{"formula": "Al2GaInP3As", "sg": "Pmm2", "xc": "PBE+D4", "energy of mixing from Ga2Al2P3As and In2Al2P3As in the Pmm2 structure [meV/atom]": 0.399}